Computed values

1. NbPCl in P-6m2, at 3 GPa: PBE density of states within about 0.4 eV of the Fermi level 0.611 states/eV per atom